DFT results

We ran PBEsol+DMFT on a (110)-oriented RhCoZnSn surface (space group F-43m) (8.6 Å thick film) and found that its largest lasting moment of a d shell in the paramagnet is 0.785 μB, its largest instantaneous moment of a d shell is 1.489 μB and its mass enhancement of the quasiparticles is 2.024.